Relaxed structures from a DFT study of Cd on Al's site in Al8SbAs7 (F-43m)

They can include metastable forms and reference structures, such as a clean host or a free molecule. Learned potentials proposed many of the starting structures, and made any amorphous part.

A periodic cell (Al31As28CdSb4, charge -1), relaxed in r2SCAN with forces of up to 0.16 eV/Å left:
64
Lattice="0 11.485 0 -11.485 0 0 0 0 11.485" pbc="T T T"
As -2.871 2.869 0
Sb -5.731 5.756 0.002
As -8.616 8.614 0
Al -4.315 1.428 1.428
Al -10.059 7.171 1.427
Cd -9.94 1.544 1.522
Al -7.239 4.249 1.468
Al -1.453 4.319 1.451
Al -4.242 7.244 1.492
Al -7.167 10.032 1.452
Al -1.494 9.992 1.47
As -2.87 0.002 2.865
As -5.756 2.861 2.865
As -0.099 2.937 2.939
As -8.626 5.733 2.865
As -2.891 5.748 2.874
As -5.737 8.595 2.874
As 0.001 8.616 2.865
As -8.548 11.386 2.939
Al -1.496 7.237 4.242
Al -4.25 9.991 4.243
Al -1.451 1.446 4.317
Al -7.234 1.456 4.254
Al -10.03 4.253 4.253
Al -4.326 4.302 4.303
Al -7.184 7.16 4.303
Al -10.04 10.035 4.316
As -8.625 2.862 5.729
As -2.89 2.875 5.743
As -5.749 5.737 5.739
As -8.612 8.596 5.743
As -2.874 8.613 5.743
As -0.003 11.483 5.73
Sb -5.721 0.001 5.765
Sb -0.001 5.766 5.763
Al -10.059 1.426 7.172
Al -4.239 1.504 7.247
Al -1.499 4.244 7.234
Al -7.186 4.299 7.161
Al -9.983 7.247 7.247
Al -4.315 7.171 7.173
Al -7.244 9.987 7.234
Al -1.432 10.053 7.168
As -8.619 0 8.614
As -5.742 2.874 8.596
As -0.001 2.868 8.613
As -8.613 5.742 8.596
As -2.876 5.744 8.612
As -5.743 8.61 8.612
As -0.011 8.609 8.605
As -2.877 11.475 8.605
Al -7.165 1.442 10.035
Al -1.496 1.47 9.991
Al -4.254 4.242 9.991
Al -10.044 4.32 10.035
Al -7.245 7.23 9.99
Al -10.016 9.99 9.992
Al -1.436 7.171 10.053
Al -4.316 10.051 10.052
As -8.536 2.949 11.374
As -0.008 5.735 11.483
As -2.879 8.609 11.473
As -5.752 11.479 11.483
Sb -0.021 11.465 11.467

A periodic cell (Al31As28CdSb4, charge +1), relaxed in r2SCAN with forces of up to 0.16 eV/Å left:
64
Lattice="0 11.485 0 -11.485 0 0 0 0 11.485" pbc="T T T"
As -5.748 0.006 0.001
As -2.887 2.896 0.019
As -11.483 5.743 0.002
As -8.593 8.6 0.019
Al -4.318 1.429 1.43
Al -1.471 4.368 1.444
Al -10.061 7.173 1.431
Al -7.124 10.02 1.443
Cd -9.932 1.564 1.544
Al -7.235 4.254 1.456
Al -4.238 7.255 1.498
Al -1.522 9.965 1.556
As -8.614 5.742 2.85
As -2.887 0.015 2.885
As -5.748 2.876 2.85
As -0.15 2.925 2.918
As -2.9 5.766 2.887
As -11.476 8.601 2.887
As -5.726 8.594 2.889
As -8.572 11.344 2.912
Al -7.249 1.507 4.22
Al -9.98 4.244 4.224
Al -1.466 1.432 4.343
Al -4.332 4.315 4.306
Al -7.175 7.158 4.305
Al -1.51 7.255 4.263
Al -10.057 10.022 4.343
Al -4.234 9.983 4.262
As -11.482 0.006 5.735
As -8.626 2.864 5.73
As -2.89 2.888 5.741
As -5.744 5.746 5.743
Sb -0.009 5.742 5.74
As -8.601 8.598 5.742
Sb -5.748 11.483 5.74
As -2.865 8.625 5.777
Al -10.06 1.431 7.167
Al -4.235 1.536 7.249
Al -7.177 4.312 7.156
Al -1.506 4.251 7.245
Al -4.314 7.176 7.18
Al -9.955 7.255 7.249
Al -7.238 9.985 7.245
Al -1.415 10.076 7.179
As -8.596 0.028 8.599
As -11.463 2.894 8.599
As -5.745 2.886 8.596
As -8.606 5.745 8.594
As -2.865 5.765 8.616
As -5.725 8.624 8.616
As -0.008 8.627 8.626
As -2.865 11.482 8.625
Al -7.149 1.45 10.037
Al -1.489 1.581 9.996
Al -10.041 4.341 10.036
Al -4.243 4.263 9.981
Al -7.226 7.244 9.979
Al -9.904 9.997 9.994
Al -1.424 7.175 10.07
Al -4.314 10.065 10.069
As -8.558 2.933 11.368
Sb -0.093 11.389 11.421
Sb -5.727 5.762 11.475
As -2.868 8.622 11.473

A periodic cell (Al31As28CdSb4, atomic moments summing to 0.5 μB), relaxed in r2SCAN:
64
Lattice="0 11.485 0 -11.485 0 0 0 0 11.485" pbc="T T T"
As -2.891 2.885 0.011
As -8.601 8.595 0.011
Al -4.324 1.424 1.428
Al -1.47 4.344 1.444
Al -10.063 7.162 1.428
Al -7.142 10.016 1.444
Cd -9.922 1.564 1.54
Al -7.235 4.251 1.458
Al -4.247 7.239 1.491
Al -1.515 9.971 1.526
As -2.887 0.004 2.879
As -5.755 2.866 2.858
As -0.143 2.936 2.936
As -8.62 5.731 2.858
As -2.897 5.756 2.881
As -11.482 8.599 2.879
As -5.73 8.588 2.881
As -8.55 11.343 2.936
Al -7.242 1.476 4.239
Al -10.01 4.245 4.239
Al -1.468 1.435 4.334
Al -4.33 4.306 4.304
Al -7.18 7.155 4.305
Al -1.504 7.234 4.256
Al -10.052 10.019 4.335
Al -4.252 9.982 4.256
As -8.625 2.861 5.728
As -2.895 2.879 5.747
As -5.747 5.738 5.739
Sb -0.006 5.748 5.748
As -8.607 8.592 5.747
Sb -5.738 11.481 5.747
As -0.006 11.481 5.734
As -2.871 8.615 5.758
Al -10.062 1.425 7.164
Al -4.245 1.506 7.241
Al -7.182 4.304 7.157
Al -1.503 4.251 7.233
Al -9.98 7.241 7.24
Al -4.317 7.17 7.174
Al -7.235 9.984 7.232
Al -1.428 10.059 7.175
As -8.604 0.011 8.6
As -11.475 2.882 8.6
As -5.737 2.878 8.59
As -8.608 5.749 8.59
As -2.873 5.751 8.612
As -5.735 8.613 8.612
As -0.006 8.619 8.621
As -2.867 11.481 8.622
Al -7.152 1.443 10.026
Al -1.502 1.545 9.99
Al -10.043 4.335 10.026
Al -4.259 4.256 9.985
Al -7.23 7.227 9.986
Al -9.941 9.984 9.99
Al -1.434 7.17 10.059
Al -4.317 10.052 10.059
As -8.537 2.949 11.349
Sb -0.074 11.412 11.426
As -0.007 5.736 11.481
Sb -5.731 5.755 11.482
As -2.873 8.613 11.477
As -5.75 11.48 11.48

A periodic cell (Al31As28CdSb4, charge -1), relaxed in r2SCAN:
64
Lattice="0 11.485 0 -11.485 0 0 0 0 11.485" pbc="T T T"
As -5.745 0.019 0.01
Sb 0 0.002 0
As -2.864 2.857 0.016
As -11.464 5.739 0.01
As -8.627 8.619 0.015
Al -4.307 1.433 1.426
Al -1.431 4.314 1.43
Al -10.051 7.177 1.426
Al -7.171 10.052 1.43
Al -9.989 1.495 1.489
Al -7.231 4.252 1.487
Al -4.248 7.236 1.488
Al -1.494 9.99 1.489
As -2.867 0.024 2.85
As -8.627 5.747 2.85
As -5.737 2.857 2.85
As -0.003 2.872 2.866
As -2.869 5.738 2.871
As -11.46 8.617 2.85
As -5.744 8.616 2.87
As -8.611 11.481 2.867
Al -7.232 1.492 4.246
Al -9.993 4.252 4.246
Al -1.475 7.256 4.229
Al -4.227 10.009 4.229
Al -1.432 1.434 4.31
Al -4.334 4.299 4.296
Al -7.185 7.151 4.295
Al -10.05 10.051 4.309
As -11.465 0.018 5.735
As -8.624 2.86 5.738
As -2.867 2.877 5.734
As -5.82 5.664 5.656
Sb -0.006 5.742 5.738
As -8.606 8.617 5.734
As -2.778 8.705 5.652
Sb -5.741 11.48 5.737
Al -7.18 4.303 7.146
Al -1.416 10.068 7.146
Al -10.049 1.434 7.167
Al -4.248 1.493 7.229
Al -9.991 7.235 7.228
Cd -4.298 7.187 7.158
Al -1.475 4.234 7.256
Al -7.249 10.01 7.256
As -8.628 0.024 8.613
As -11.459 2.855 8.613
As -5.741 2.879 8.608
As -8.605 5.742 8.608
As -0.006 8.614 8.609
As -2.87 11.478 8.609
As -2.788 5.668 8.689
As -5.816 8.696 8.689
Al -7.17 1.438 10.045
Al -1.493 1.49 9.987
Al -4.224 4.239 10.001
Al -10.046 4.314 10.045
Al -7.245 7.258 10.001
Al -9.995 9.992 9.988
Al -1.417 7.148 10.062
Al -4.336 10.066 10.062
As -8.61 2.874 11.475
Sb -5.74 5.742 11.476
As -2.869 8.616 11.471

A periodic cell (Al63As56CdSb8, charge +1), relaxed in r2SCAN with forces of up to 0.11 eV/Å left:
128
Lattice="-11.485 0 11.485 0 11.485 11.485 -11.485 11.485 0" pbc="T T T"
As -2.882 2.884 0.004
As -8.599 8.609 0.016
As -2.883 0.012 2.883
As -5.73 2.88 2.878
As -0.138 2.958 2.94
As -8.604 5.754 2.879
As -2.889 5.763 2.874
As -11.469 8.607 2.885
As -5.728 8.607 2.88
As -8.534 11.375 2.948
Al -4.31 4.325 4.317
Al -7.163 7.18 4.32
Al -10.035 10.039 4.333
Al -12.941 12.921 4.34
Sb -5.741 0.007 5.744
Sb -11.482 5.75 5.747
As -14.359 8.612 5.749
As -11.486 11.483 5.739
As -8.619 14.346 5.735
As -8.605 2.88 5.754
As -2.883 2.882 5.756
As -5.729 5.758 5.752
As -8.605 8.608 5.753
Al -7.164 4.326 7.172
Al -9.989 7.249 7.236
Al -4.299 7.19 7.179
Al -7.234 9.993 7.239
Al -12.915 10.055 7.172
Al -10.058 12.912 7.167
Al -15.723 12.973 7.241
Al -12.974 15.725 7.246
As -8.6 0.014 8.605
As -11.48 2.883 8.606
As -5.723 2.883 8.595
As -14.359 5.754 8.611
As -8.608 5.765 8.591
As -2.859 5.761 8.62
As -17.218 8.613 8.611
As -11.492 8.617 8.613
As -5.728 8.625 8.62
As -14.352 11.477 8.616
As -8.613 11.497 8.612
As -11.472 14.357 8.615
As -5.753 14.359 8.609
As -8.609 17.216 8.613
Al -10.053 4.349 10.017
Al -7.245 7.25 9.986
Al -9.99 9.991 9.985
Al -18.619 12.922 10.025
Al -12.975 12.978 9.987
Al -15.714 15.724 9.989
Al -12.916 7.179 10.053
Al -15.794 10.056 10.056
Al -4.303 10.069 10.054
Al -7.171 12.92 10.053
Al -10.05 15.798 10.056
Al -12.9 18.666 10.061
As -8.538 2.96 11.343
Sb -0.051 11.466 11.434
As -11.489 5.746 11.48
Sb -17.224 5.75 11.487
Sb -5.724 5.767 11.472
As -14.353 8.619 11.479
As -8.615 8.623 11.492
As -2.86 8.627 11.483
As -17.225 11.484 11.484
Sb -11.478 11.494 11.487
As -5.737 11.489 11.483
As -14.346 14.356 11.493
As -8.608 14.361 11.48
As -11.48 17.231 11.485
Al -12.95 4.346 12.914
Al -10.062 7.177 12.905
Al -18.632 10.039 12.934
Al -7.174 10.065 12.913
Al -15.794 12.913 12.908
Al -4.316 12.924 12.916
Al -12.907 15.797 12.916
Al -10.049 18.655 12.919
Al -15.732 7.248 12.979
Al -12.977 9.992 12.977
Cd -21.417 13.021 13.034
Al -9.983 12.985 12.982
Al -18.721 15.72 12.973
Al -7.232 15.733 12.983
Al -15.72 18.73 13.003
Al -12.97 21.476 13.027
As -8.624 5.745 14.343
As -17.227 14.345 14.349
As -11.472 8.624 14.354
As -5.758 8.614 14.353
As -14.349 11.5 14.355
As -8.609 11.486 14.36
As -11.484 14.361 14.36
As -14.353 17.214 14.356
Al -12.977 7.248 15.721
Al -15.725 9.995 15.731
Al -18.717 12.948 15.73
Al -7.234 12.987 15.735
Al -21.48 15.716 15.72
Al -9.985 15.734 15.737
Al -12.984 18.716 15.736
Al -15.741 21.462 15.737
Al -10.053 10.066 15.797
Al -12.909 12.921 15.798
Al -15.802 15.79 15.79
Al -18.661 18.651 15.792
Sb -11.489 5.762 17.236
As -14.344 8.626 17.235
As -8.614 8.614 17.212
Sb -17.208 11.495 17.244
As -11.481 11.492 17.235
As -14.357 14.359 17.216
As -17.233 17.22 17.219
Al -18.662 15.79 18.647
Al -12.91 10.068 18.663
Al -10.05 12.925 18.658
Al -15.725 12.988 18.727
Al -12.987 15.734 18.716
Al -21.45 18.727 18.729
Al -15.802 18.654 18.652
Al -18.716 21.463 18.716
As -11.48 8.628 20.105
As -14.353 11.489 20.096
Al -12.991 13.007 21.466
Al -15.74 15.734 21.465
Al -18.717 18.718 21.469
Al -21.428 21.477 21.485

A periodic cell (Al63As56CdSb8, atomic moments summing to 0.5 μB), relaxed in r2SCAN:
128
Lattice="-11.485 0 11.485 0 11.485 11.485 -11.485 11.485 0" pbc="T T T"
As -2.882 2.886 0.007
As -8.595 8.606 0.015
As -2.884 0.012 2.892
As -5.734 2.876 2.875
As -0.137 2.932 2.93
As -8.609 5.751 2.875
As -2.886 5.761 2.88
As -11.471 8.605 2.889
As -5.724 8.601 2.882
As -8.539 11.361 2.943
Al -4.31 4.321 4.318
Al -7.166 7.178 4.317
Al -10.034 10.035 4.338
Al -12.947 12.933 4.346
Sb -11.48 5.746 5.747
As -5.732 5.754 5.75
As -14.359 8.61 5.748
Sb -17.224 11.488 5.745
As -11.489 11.483 5.738
As -8.623 14.344 5.729
As -8.608 2.876 5.751
As -2.886 2.884 5.763
As -8.602 8.603 5.757
Al -7.165 4.321 7.172
Al -9.986 7.246 7.238
Al -4.301 7.187 7.181
Al -7.232 9.997 7.241
Al -12.916 10.054 7.172
Al -10.058 12.914 7.167
Al -15.726 12.982 7.24
Al -12.976 15.741 7.246
As -8.592 0.012 8.602
As -11.478 2.885 8.604
As -5.718 2.885 8.595
As -14.359 5.749 8.611
As -8.604 5.762 8.595
As -2.859 5.763 8.622
As -17.22 8.61 8.611
As -11.492 8.613 8.613
As -5.728 8.623 8.621
As -14.355 11.476 8.613
As -8.616 11.493 8.613
As -11.477 14.355 8.614
As -5.753 14.358 8.61
As -8.611 17.215 8.612
Al -10.045 4.345 10.02
Al -7.237 7.248 9.99
Al -9.991 9.992 9.988
Al -18.616 12.932 10.018
Al -12.978 12.979 9.988
Al -15.718 15.739 9.99
Al -12.916 7.176 10.054
Al -15.795 10.054 10.054
Al -4.305 10.067 10.057
Al -7.175 12.919 10.052
Al -10.053 15.795 10.053
Al -12.903 18.667 10.062
As -8.549 2.935 11.341
Sb -0.067 11.434 11.415
Sb -17.223 5.746 11.489
As -11.488 5.739 11.481
Sb -5.726 5.758 11.478
As -14.354 8.614 11.479
As -8.616 8.617 11.492
As -2.857 8.63 11.487
As -17.228 11.483 11.481
Sb -11.481 11.488 11.485
As -5.741 11.489 11.486
As -14.351 14.354 11.491
As -8.611 14.358 11.481
As -11.48 17.228 11.487
Al -12.946 4.342 12.926
Al -10.058 7.171 12.91
Al -18.628 10.033 12.936
Al -7.175 10.058 12.915
Al -15.798 12.914 12.91
Al -4.312 12.921 12.918
Al -12.913 15.795 12.915
Al -10.05 18.659 12.919
Al -15.729 7.245 12.984
Al -12.977 9.994 12.977
Cd -21.405 13.033 13.045
Al -9.988 12.982 12.98
Al -18.725 15.725 12.956
Al -7.233 15.737 12.981
Al -15.723 18.73 12.995
Al -12.978 21.481 13.038
As -8.626 5.727 14.342
As -17.237 14.343 14.345
As -11.475 8.617 14.353
As -5.757 8.609 14.356
As -14.352 11.494 14.353
As -8.611 11.482 14.358
As -11.486 14.358 14.358
As -14.356 17.214 14.357
Al -12.975 7.246 15.733
Al -15.724 9.997 15.737
Al -18.719 12.947 15.733
Al -7.234 12.983 15.735
Al -21.498 15.724 15.725
Al -9.987 15.737 15.736
Al -12.983 18.715 15.737
Al -15.744 21.469 15.738
Al -10.053 10.058 15.795
Al -12.914 12.919 15.795
Al -15.808 15.786 15.786
Al -18.669 18.643 15.785
Sb -11.484 5.755 17.239
As -14.345 8.622 17.239
As -8.613 8.609 17.213
Sb -17.208 11.487 17.244
As -11.481 11.489 17.231
As -14.359 14.357 17.216
As -17.234 17.22 17.22
Al -18.668 15.787 18.644
Al -12.909 10.065 18.664
Al -10.049 12.922 18.659
Al -15.728 12.986 18.727
Al -12.986 15.739 18.713
Al -21.46 18.729 18.729
Al -15.801 18.654 18.653
Al -18.715 21.469 18.712
As -14.351 11.488 20.101
As -22.963 20.114 20.11
Al -12.993 13.021 21.463
Al -15.742 15.739 21.468
Al -18.716 18.716 21.471
Al -21.417 21.481 21.477

A periodic cell (Al63As56CdSb8, charge -1), relaxed in r2SCAN:
128
Lattice="-11.485 0 11.485 0 11.485 11.485 -11.485 11.485 0" pbc="T T T"
As -2.867 2.871 0.006
As -8.613 8.617 0.004
As -5.737 2.869 2.871
As -0.104 2.947 2.947
As -8.616 5.747 2.87
As -2.887 5.752 2.874
As -11.482 8.617 2.872
As -5.733 8.598 2.873
As -14.352 11.488 2.873
As -8.531 11.374 2.954
Al -4.311 4.314 4.314
Al -7.173 7.176 4.313
Al -10.033 10.039 4.321
Al -12.932 12.941 4.32
Sb -11.488 5.743 5.746
As -5.742 5.744 5.743
Sb -17.226 11.481 5.745
As -11.488 11.483 5.733
As -8.622 14.35 5.732
As -8.615 2.869 5.75
As -2.887 2.873 5.754
As -8.613 8.598 5.752
As -2.871 8.616 5.751
Sb -5.727 11.487 5.761
Sb -11.483 17.244 5.762
Al -7.172 4.315 7.174
Al -9.986 7.239 7.238
Al -4.311 7.177 7.176
Al -7.236 9.989 7.235
Al -12.913 10.057 7.167
Al -10.057 12.915 7.162
Al -15.732 12.983 7.238
Al -12.982 15.736 7.237
As -11.48 2.871 8.619
As -5.731 2.873 8.598
As -14.358 5.743 8.613
As -2.87 5.75 8.617
As -8.612 5.752 8.598
As -11.494 8.61 8.611
As -5.737 8.616 8.616
As -0.004 8.609 8.611
As -20.097 11.488 8.619
As -14.358 11.474 8.612
As -8.618 11.489 8.613
As -2.875 11.48 8.611
As -11.481 14.352 8.613
As -5.749 14.357 8.61
As -8.612 17.22 8.61
Al -10.032 4.322 10.039
Al -7.235 7.235 9.989
Al -9.992 9.987 9.988
Al -18.649 12.941 10.038
Al -7.173 12.915 10.05
Al -12.984 12.978 9.988
Al -15.735 15.737 9.989
Al -10.056 15.797 10.05
Al -12.913 7.167 10.057
Al -15.803 10.057 10.057
Al -4.306 10.055 10.054
Al -12.916 18.665 10.055
As -8.537 2.949 11.379
Sb -17.225 5.742 11.482
As -11.487 5.731 11.484
As -14.359 8.61 11.476
As -8.617 8.61 11.491
As -2.875 8.609 11.482
As -17.238 11.483 11.483
Sb -11.488 11.481 11.484
As -5.744 11.485 11.487
Sb -0.033 11.453 11.452
As -14.359 14.352 11.491
As -8.614 14.355 11.48
Sb -17.208 17.246 11.488
As -11.485 17.226 11.486
Al -12.931 4.321 12.94
Al -10.057 7.161 12.915
Al -18.649 10.039 12.939
Al -7.174 10.05 12.915
Al -15.809 12.914 12.915
Al -4.301 12.916 12.917
Al -18.719 15.737 12.945
Al -12.921 15.797 12.915
Al -10.055 18.669 12.916
Al -15.732 7.238 12.985
Al -12.983 9.986 12.98
Cd -21.44 13.002 13.012
Al -9.992 12.978 12.979
Al -7.235 15.735 12.98
Al -15.726 18.73 12.978
Al -12.976 21.48 12.961
As -17.239 14.35 14.349
As -8.62 5.729 14.351
As -11.481 8.61 14.355
As -5.749 8.609 14.359
As -14.359 11.489 14.354
As -8.614 11.478 14.357
As -11.491 14.355 14.357
As -14.361 17.22 14.359
Al -12.983 7.235 15.738
Al -15.737 9.989 15.737
Al -18.72 12.948 15.736
Al -7.236 12.98 15.736
Al -21.511 15.736 15.736
Al -9.991 15.735 15.736
Al -12.976 18.723 15.727
Al -15.732 21.478 15.727
Al -10.056 10.05 15.798
Al -12.921 12.915 15.798
Al -15.807 15.785 15.786
Al -18.67 18.648 15.786
As -8.612 8.609 17.222
As -11.484 11.485 17.228
As -14.361 14.357 17.223
As -17.232 17.221 17.224
As -14.359 20.095 17.231
Al -18.67 15.785 18.649
Al -12.917 10.054 18.666
Al -10.054 12.916 18.67
Al -15.727 12.974 18.729
Al -12.976 15.726 18.725
Al -21.479 18.729 18.73
Al -15.799 18.655 18.656
Al -18.728 21.478 18.724
As -17.225 20.095 20.097
Al -12.975 12.961 21.481
Al -15.731 15.725 21.479
Al -18.729 18.723 21.479
Al -21.494 21.48 21.479

A periodic cell (Al31As28CdSb4, charge -1), relaxed in HSE06 with forces of up to 0.12 eV/Å left:
64
Lattice="0 11.485 0 -11.485 0 0 0 0 11.485" pbc="T T T"
As -2.875 2.87 0.002
Sb -5.726 5.759 0.002
As -8.617 8.611 0.002
Al -4.317 1.426 1.427
Al -10.06 7.169 1.427
Cd -9.946 1.539 1.52
Al -7.233 4.252 1.468
Al -1.454 4.32 1.451
Al -4.242 7.245 1.494
Al -7.166 10.031 1.45
Al -1.498 9.99 1.475
As -2.874 0.005 2.868
As -5.749 2.862 2.866
As -0.108 2.949 2.948
As -8.624 5.735 2.865
As -2.891 5.748 2.873
As -11.483 8.613 2.867
As -5.738 8.596 2.874
As -8.536 11.377 2.949
Al -1.498 7.236 4.244
Al -4.25 9.989 4.245
Al -1.45 1.448 4.317
Al -7.233 1.46 4.255
Al -10.026 4.253 4.256
Al -4.324 4.303 4.304
Al -7.185 7.162 4.304
Al -10.039 10.035 4.317
As -8.621 2.864 5.736
As -2.889 2.873 5.744
As -5.751 5.736 5.737
As -8.612 8.597 5.744
As -2.874 8.612 5.748
As -0.004 11.482 5.732
Sb -5.724 0 5.76
Sb -0.002 5.762 5.76
Al -10.06 1.427 7.172
Al -4.241 1.499 7.243
Al -1.5 4.246 7.234
Al -7.185 4.301 7.166
Al -9.987 7.245 7.243
Al -4.317 7.169 7.17
Al -7.24 9.986 7.235
Al -1.432 10.054 7.17
As -8.617 0 8.61
As -5.739 2.872 8.595
As -0.002 2.869 8.61
As -8.614 5.747 8.596
As -2.876 5.749 8.613
As -5.737 8.61 8.613
As -0.01 8.607 8.605
As -2.879 11.475 8.605
Al -7.169 1.446 10.033
Al -1.499 1.473 9.989
Al -4.254 4.244 9.99
Al -10.041 4.318 10.032
Al -7.242 7.232 9.99
Al -10.012 9.987 9.989
Al -1.433 7.17 10.054
Al -4.316 10.053 10.055
As -8.529 2.959 11.37
Sb -0.038 11.449 11.448
As -0.005 5.731 11.481
As -2.879 8.607 11.472
As -5.755 11.481 11.48

A periodic cell (Al31As28CdSb4, net moment 1 μB), relaxed in HSE06 with forces of up to 0.15 eV/Å left:
64
Lattice="0 11.485 0 -11.485 0 0 0 0 11.485" pbc="T T T"
As -2.893 2.889 0.014
As -8.596 8.593 0.014
Al -4.327 1.426 1.429
Al -1.473 4.345 1.445
Al -10.061 7.16 1.429
Al -7.141 10.013 1.445
Al -7.233 4.254 1.455
Al -4.247 7.239 1.5
Al -1.517 9.969 1.541
Cd -9.91 1.576 1.551
As -2.893 0.008 2.884
As -5.761 2.862 2.857
As -0.146 2.93 2.932
As -8.624 5.727 2.858
As -2.9 5.752 2.884
As -11.479 8.594 2.884
As -5.734 8.586 2.884
As -8.557 11.34 2.931
Al -7.241 1.467 4.243
Al -10.019 4.246 4.242
Al -1.47 1.434 4.336
Al -4.336 4.301 4.302
Al -7.185 7.151 4.302
Al -1.509 7.233 4.256
Al -10.052 10.016 4.336
Al -4.253 9.977 4.256
As -8.628 2.858 5.724
As -2.896 2.881 5.743
As -5.748 5.738 5.738
As -8.605 8.59 5.743
As -0.005 11.482 5.731
Sb -0.007 5.757 5.757
As -2.87 8.616 5.763
Sb -5.729 11.479 5.756
Al -10.061 1.426 7.163
Al -4.243 1.514 7.244
Al -7.185 4.301 7.152
Al -1.508 4.25 7.233
Al -9.972 7.243 7.244
Al -4.317 7.169 7.173
Al -7.236 9.978 7.232
Al -1.426 10.06 7.176
As -8.598 0.014 8.596
As -11.472 2.887 8.596
As -5.741 2.882 8.588
As -8.604 5.745 8.588
As -2.872 5.756 8.614
As -5.731 8.614 8.614
As -0.002 8.619 8.622
As -2.867 11.484 8.621
Al -7.15 1.444 10.023
Al -1.502 1.555 9.988
Al -10.042 4.336 10.023
Al -4.259 4.255 9.982
Al -7.231 7.227 9.982
Al -9.93 9.984 9.989
Al -1.433 7.171 10.062
Al -4.316 10.053 10.062
As -8.538 2.948 11.345
Sb -0.067 11.42 11.429
As -0.006 5.733 11.481
Sb -5.726 5.761 11.481
As -2.875 8.612 11.482
As -5.754 11.48 11.481

A periodic cell (Al31As28CdSb4, charge +1), relaxed in HSE06:
64
Lattice="0 11.485 0 -11.485 0 0 0 0 11.485" pbc="T T T"
As -2.895 2.901 0.023
As -8.588 8.593 0.022
Al -4.323 1.43 1.431
Al -1.476 4.373 1.442
Al -10.06 7.166 1.431
Al -7.118 10.015 1.44
Al -7.23 4.26 1.456
Al -4.24 7.252 1.5
Cd -9.915 1.578 1.559
Al -1.535 9.954 1.57
As -2.891 0.018 2.888
As -5.747 2.878 2.853
As -0.165 2.935 2.926
As -8.611 5.744 2.854
As -2.901 5.765 2.888
As -11.472 8.598 2.887
As -5.726 8.592 2.888
As -8.557 11.325 2.925
Al -7.241 1.508 4.228
Al -9.982 4.249 4.229
Al -1.472 1.433 4.348
Al -4.331 4.317 4.308
Al -7.172 7.159 4.309
Al -1.511 7.252 4.259
Al -10.059 10.018 4.348
Al -4.238 9.98 4.259
As 0.001 0.007 5.738
As -8.622 2.867 5.73
As -2.894 2.889 5.745
As -5.743 5.746 5.744
Sb -0.013 5.75 5.743
As -8.601 8.598 5.744
Sb -5.74 11.478 5.742
As -2.868 8.623 5.772
Al -10.056 1.433 7.164
Al -4.237 1.533 7.25
Al -7.174 4.315 7.158
Al -1.506 4.253 7.242
Al -4.314 7.177 7.179
Al -9.956 7.255 7.249
Al -7.235 9.985 7.241
Al -1.419 10.072 7.173
As -8.592 0.03 8.596
As -11.459 2.897 8.597
As -5.74 2.887 8.593
As -8.603 5.75 8.592
As -2.867 5.763 8.613
As -5.727 8.623 8.614
As -0.013 8.63 8.629
As -2.86 11.477 8.628
Al -7.144 1.453 10.032
Al -1.503 1.602 9.987
Al -10.037 4.346 10.032
Al -4.25 4.266 9.981
Al -7.222 7.238 9.98
Al -9.886 9.986 9.987
Al -1.43 7.172 10.067
Al -4.318 10.06 10.067
As -8.547 2.943 11.357
Sb -0.123 11.367 11.395
As -5.745 0.006 11.482
As 0 5.744 11.483
Sb -5.722 5.766 11.478
As -2.87 8.621 11.472

A periodic cell (Al31As28CdSb4, charge -1), relaxed in DD-RSH-CAM with forces of up to 0.16 eV/Å left:
64
Lattice="0 11.485 0 -11.485 0 0 0 0 11.485" pbc="T T T"
As -2.875 2.87 0.001
Sb -5.725 5.76 0.001
As -8.617 8.611 0.001
Al -4.317 1.426 1.427
Al -1.457 4.322 1.45
Al -10.06 7.169 1.427
Al -7.164 10.028 1.45
Cd -9.943 1.542 1.523
Al -7.231 4.254 1.467
Al -4.242 7.245 1.494
Al -1.5 9.988 1.475
As -2.874 0.004 2.868
As -5.749 2.862 2.866
As -8.624 5.735 2.865
As -2.892 5.75 2.874
As -11.484 8.613 2.867
As -5.737 8.595 2.875
As -0.115 2.956 2.954
As -8.53 11.369 2.955
Al -1.498 7.236 4.244
Al -4.249 9.988 4.245
Al -1.453 1.447 4.32
Al -7.231 1.46 4.257
Al -10.027 4.255 4.258
Al -4.324 4.303 4.305
Al -7.184 7.162 4.304
Al -10.04 10.032 4.32
As -8.621 2.864 5.735
As -2.89 2.874 5.745
As -5.751 5.736 5.738
As -8.612 8.596 5.745
As -2.874 8.612 5.748
As -0.004 11.482 5.732
Sb -5.722 -0.001 5.761
Sb -0.003 5.764 5.762
Al -10.06 1.427 7.172
Al -4.241 1.499 7.244
Al -1.501 4.246 7.234
Al -7.185 4.301 7.166
Al -9.987 7.245 7.244
Al -4.317 7.168 7.171
Al -7.24 9.986 7.235
Al -1.432 10.054 7.17
As -8.617 0 8.609
As -5.738 2.873 8.595
As -0.002 2.869 8.61
As -8.613 5.748 8.595
As -2.876 5.749 8.613
As -5.737 8.61 8.613
As -0.011 8.607 8.604
As -2.88 11.475 8.604
Al -7.166 1.445 10.03
Al -1.501 1.474 9.988
Al -4.254 4.244 9.989
Al -10.042 4.32 10.029
Al -7.242 7.232 9.99
Al -10.012 9.985 9.987
Al -1.433 7.17 10.054
Al -4.316 10.052 10.055
As -8.522 2.965 11.362
Sb -0.042 11.444 11.443
As -0.005 5.732 11.481
As -2.879 8.606 11.472
As -5.754 11.48 11.48
